First-principles data

Crystal & Space group & Case & Functional & Specific surface energy [J m⁻²] \\
\hline
BaMn$_3$As$_3$ (0001) & P6$_3$/m & 10.2 Å thick & PBEsol & 1.1 \\